DFT results

When the (100) facet of orthorhombic MgZn<sub>3</sub>O<sub>4</sub> (space group Imm2, No. 44) (t<sub>film</sub> = 6.9 Å) is calculated with DFT (PBEsol), the average nearest-neighbor distance is 1.932 Å, the extent of the slab's atomic coordinates along the surface normal is 5.308 Å and the minimum interatomic distance is 1.875 Å. When the (001) facet of tetragonal Li<sub>4</sub>RhH<sub>4</sub> (space group I4/m, No. 87) (t<sub>film</sub> = 4.1 Å) is calculated with r2SCAN meta-GGA, the DOS within ~0.2 eV of E<sub>F</sub> is 0.237 states/eV per atom. We ran optB88-vdW on an isolated sheet of monoclinic Hf<sub>2</sub>ZrS<sub>6</sub> (space group C2/m, No. 12) (number of layers: 2) and found that its VBM depth below vacuum is 6.75 eV. We ran DFT (PBE) on monoclinic Cd<sub>2</sub>Sn<sub>2</sub>AsP<sub>3</sub> (space group C2, No. 5) and found that its polycrystalline transverse sound velocity is 2.359 km s⁻¹ and its Debye temperature Θ<sub>D</sub> from the average sound velocity is 261.3 K. When an isolated sheet of rhombohedral BiSbSe<sub>2</sub>Te (space group R3m, No. 160) (1L) is calculated with PBE+D3, the EA is 4.68 eV. When monoclinic TiW<sub>3</sub>Ge<sub>8</sub> (space group Pm, No. 6) is calculated with PBE+rVV10L, the DOS within ~0.4 eV of E<sub>F</sub> is 0.330 states/eV per atom. We ran r2SCAN meta-GGA on monoclinic In<sub>4</sub>Ga<sub>4</sub>As<sub>7</sub>P (space group Pm, No. 6) and found that its volume per atom is 25.1 Å3/atom. When rock-salt TaC (space group Fm-3m) is calculated with DFT (PBEsol), the DOS within ~0.2 eV of E<sub>F</sub> is 0.309 states/eV per atom and the Fermi-surface average of v<sub>F</sub> is 9.770 10⁵ m/s. We ran PBE+D3(BJ) on AlB3N2P2 (space group Cm) and found that its ΔE<sub>f</sub> is -0.31 eV per atom. We ran r2SCAN meta-GGA on the (001) surface of CoPd (space group C2/m) (4.4 Å film) and found that its magnetization M is 1.23 μ_B/atom. We ran DFT (PBEsol) on hexagonal manganese antimonide (MnSb) (space group P6<sub>3</sub>/mmc, No. 194) and found that its DOS within ~0.4 eV of E<sub>F</sub> is 0.812 states/eV per atom, its electron spin polarization in an energy window around E<sub>F</sub> is -29.21 % and its maximum atom-resolved spin moment is 2.904 μB. Experimentally, it has an ordered moment of 3.3 μB (NiAs type, powder, for Mn, 293 K, magnetic form factor extrapolated to zero scattering vector, neutron diffraction). When Al incorporated on the Mg sublattice in antifluorite magnesium silicide (1 in every 32 substituted) is calculated with DFT (PBEsol) (remark: doubtful), the substitution energy E<sub>sub</sub> is 0.61 eV. When an isolated sheet of rhombohedral BiSbTe<sub>3</sub> (space group R3m, No. 160) (number of layers: 2) is calculated with MACE-MPA-0+D3(BJ) (machine-learned potential), the cleavage energy E<sub>cl</sub> is 0.50 J m⁻². When a neutral As-site vacancy (next to 1 Ga and 3 In) in CuPt-ordered InGaAs<sub>2</sub> (28-atom cell, chemical potentials of the pure elements) is calculated with DFT (PBEsol), the defect formation energy is 1.91 eV. When the (11-20) surface of ZnSiN2 (space group P3m1) (7.7 Å film) is calculated with DFT (PBEsol), the VBM depth below vacuum is 5.23 eV. We ran DFT (PBE) on Te incorporated on the I sublattice in tetragonal AgO<sub>4</sub>I (space group I-42m, No. 121) (doped with 25% tellurium, biaxially strained by -1% in the ordered crystal's own (001) plane) (remark: doubtful) and found that its M<sub>tot</sub> per cell is 0.000 μB and its maximum atom-resolved spin moment is 0.000 μB.